Simulation summary

DFT (r2SCAN) run on nickel monosilicide (010) surface [No. 59], terminated by half a plane of NiSi over NiSi finished: surface energy = 1.66 J/m2
DFT (r2SCAN) run on Si4Y3 (010) surface [No. 63], terminated by half a plane of Si over Y finished: surface energy = 0.98 J/m2
DFT (r2SCAN) run on alpha-MnSe [Fm-3m], (100) surface, ending in MnSe over MnSe finished: surface energy = 0.37 J/m2
DFT (r2SCAN) run on titanite-type AlCaO5Ta (11-2) surface, terminated by O over O and CaAlO finished: surface energy = 1.22 J/m2